With r2SCAN+rVV10, we obtain for the (0001) surface of CsAu4 (space group P-6m2, no. 187) a work function φ of 1.59 eV.